DFT results

compound & space group & system & functional & remark & energy of formation [eV/atom] \\
\hline
AlSb2BiTe5 & No. 156 & - & rev-vdW-DF2 & - & -0.14 \\
Mo2HfSi6 & No. 21 & - & optB86b-vdW & - & -0.44 \\
Ag2CrF6 & P-3m1 & - & PBE+U & - & -2.07 \\
CrHf3N4 & No. 221 & - & MACE-MPA-0 (machine-learned potential) & - & -1.46 \\
CdSiBi2 & No. 115 & - & DFT-PBEsol & - & 0.27 \\
BiNbTe4 & P-6m2 & - & DFT-PBEsol & doubtful: it includes the strain energy of another functional's geometry & -0.16 \\
CsTe2O6 & No. 227 & - & r²SCAN+D4 & - & -1.32 \\
Y4GaN5 & No. 160 & - & DFT-PBE & - & -1.18 \\
SnPbO2S & No. 107 & - & PBE+D3(BJ) & - & -0.87 \\
RuZrSr2O6 & No. 87 & - & optB86b-vdW & doubtful: it includes the strain energy of another functional's geometry & -2.81 \\
Ge5C & No. 189 & - & DFT-PBE & - & 0.29 \\
NbWSe4 & - & sheet & DFT (r2SCAN) & doubtful: it includes the strain energy of another functional's geometry & -0.77 \\